DFT results

Formula & Space group & System & Method & Remark & Result \\
\hline
CdMgTe3Zn & No. 186 & - & r²SCAN & - & average volume per atom 32.5 Å³ per atom \\
ordered Sc0.4Al0.6N & No. 44 & - & GGA-PBEsol & - & enthalpy of formation -1.49 eV atom⁻¹ \\
Pt5GaP & P4/mmm & -1.5% uniaxial strain along [110] & HSE & without LO-TO splitting & maximum zone-center phonon frequency (no LO-TO splitting) 370 1/cm \\
tetradymite-type Sb2SeTe2 & R-3m & +4.5% shear strain between [1-100] and [0001] & PET-OMAD-S+D3(BJ) (machine-learned potential) & - & lowest optical phonon frequency at Γ (imaginary shown as negative) 45.69 1/cm \\
Hf4PSi & No. 97 & - & HSE & - & calculated energy gap 0.00 eV \\
AlS3Si & No. 162 & - & AM05 & doubtful: it includes the strain energy of another functional's geometry & enthalpy of formation -0.73 eV atom⁻¹ \\
BeBi2Cs2K2 & No. 166 & - & r²SCAN & - & m_e* 0.25 m_e \\
Ti2WMoS2Se6 & Pmm2 & +2% biaxial strain in the (010) plane & r2SCAN+D3(BJ) & without LO-TO splitting & maximum zone-center phonon frequency (no LO-TO splitting) 382 1/cm \\
MnCoRhSn & Pmmm & - & GGA-PBEsol & without LO-TO splitting & maximum zone-center phonon frequency (no LO-TO splitting) 254 1/cm \\
Hg2Se3TeZn2 & No. 6 & on the lattice of Cd2Zn2Se3Te & r²SCAN & - & lowest optical phonon frequency at Γ (imaginary shown as negative) 13.00 1/cm \\
AlCuRu & No. 69 & - & HSE & - & calculated energy gap 0.00 eV \\
Li2PdSb & No. 216 & - & r²SCAN & - & electron-phonon coupling constant λ 0.440; electron mean free path λ (300 K) 8.823 nm \\